Calculated properties

* amorphous InGaZnO4 with 6.9 OH per nm², reaction O-H* + ZnEt2 → O-ZnEt* + C2H6 (first ligand exchange), 1.16 nm² cell: HSE06-D3(BJ)//r2SCAN+rVV10 (remark: not checked against measurements; one patch of a glass that a learned potential made) E_ads before reaction (negative = bound) -1.27 eV, energy of reaction between isolated reactants and isolated products -1.49 eV, energy of reaction from isolated reactants to isolated products, at the best site identified -1.66 eV, pre-desorption reaction energy, from separated reactants to adsorbed products -1.86 eV, energy required to desorb the gaseous product 0.37 eV
* reaction Ti(N(CH3)2)2* → Ti(CH3NCH2)(N(CH3)2)* + H* on Al-terminated γ-TiAl(110): RPBE//rev-vdW-DF2 (remark: may include the slab's own magnetism; the barrier may be too low, as DFT didn't follow the whole path) forward barrier E_a,fwd, referenced to the adsorbed reactant 0.59 eV
* alpha-quartz SiO2 (P3221), Sn on Si's site next to interstitial H, charge 0, spin 1/2, about C1 symmetry, nucleus: O with 1 Si at 1.61 Å and 1 Sn at 1.95 Å, 1.95 Å from the atom with the most spin: r2SCAN on HSE06 geometries (remark: in a test radical the isotropic part was over 25% off the all-electron value) isotropic ¹⁷O hyperfine constant A_iso -64.4 MHz, ¹⁷O anisotropic hfi parameter (A∥ − a)/2 -20.8 MHz
* ZrO2:K (6.25 cat%) in the monoclinic P21/c phase with compensating V_O on 4.69% of sites, fully relaxed, single Zr30K2O61 SQS: r2SCAN+rVV10 (remark: not checked against measurements) shortest axis of the pseudocubic unit cell 5.116 angstrom, intermediate pseudocubic lattice constant 5.250 angstrom, longest pseudocubic axis 5.326 angstrom
* perovskite SrTiO3 with 1 Zr for Ti in 4 formula units, (111) film clamped to the lattice of SrRuO3, space group P1: r2SCAN+rVV10 (remark: not checked against measurements; for one orientation of the dopants) strain-induced energy change ΔE from the zero-stress state 16.3 meV per formula unit, mean in-plane stress σ_∥ (tension positive) -3.6 GPa, applied in-plane strain ε_∥ (biaxial, tensile > 0) -1.09 %
* RuTi (Pm-3m), H trapped at a vacancy of Ru, H next to 1 Ru and 4 Ti, including the vacancy's formation, H taken from H2 gas, removed Ru referred to the pure element: RPBE on rescaled r2SCAN geometries (remark: not checked against measurements) solution energy without ZPE correction 2.25 eV, solution energy with zero-point vibrational energy (ZPVE) evaluated at the r2SCAN level 2.32 eV
* supported Mo_6 cluster on a single layer of MoSe2, minimum-energy configuration found, non-reacted with the surface: PBEsol (remark: the same calculation in r2SCAN+rVV10 missed its lab check; rests on an intact structure that is metastable against reacting with the surface) energy gain per atom on clustering of isolated adatoms (positive if clustering is favorable) 3.19 eV, binding energy of one atom to the rest of the adsorbed cluster, relative to an isolated adatom (positive if bound) 4.58 eV, energy per atom relative to the bulk metal 2.66 eV, energy released per atom on forming the adsorbed cluster from free gas-phase atoms (positive if exothermic) 4.46 eV, fragmentation energy into adsorbed clusters of 4 and 2 atoms 4.99 eV, fragmentation energy into adsorbed clusters of 3 and 3 atoms 5.83 eV
* manganese at the [1-10] tilt Σ11 (113) symmetric coincidence-site-lattice grain boundary in FCC Ir, area per solute atom of 0.86 nm²: r²SCAN (remark: this method missed its lab check) E_seg,min (from a bulk Ir substitutional site, negative if bound) -0.11 eV